* GeHf₂Te₃ in P3̄m1: PBEsol bulk elastic modulus 54 GPa